| Formula | Symmetry | System | Theory | Magnetization M [μB/atom] |
|---|---|---|---|---|
| Gd2InZn2 | P4/mbm | in the Gd2Cu2In lattice | PBEsol | 3.0 |